First-principles data

a-InGaZnO$_4$ at a low density of 5.24 g/cm³, O atom (bonded to 1 In, 1 Ga and 1 Zn; 3.32 Å from the defect) at an O vacancy (charge 0; the missing O was bonded to 2 Ga and 1 Zn; nearest metals Ga at 1.6 Å, Ga at 1.7 Å, Zn at 2.6 Å, Ga at 3.3 Å and Zn at 3.5 Å) / HSE06 on r2SCAN geometries (remark: such values missed their lab check; a learned potential made the glass) / C_Q(¹⁷O): 6.09 MHz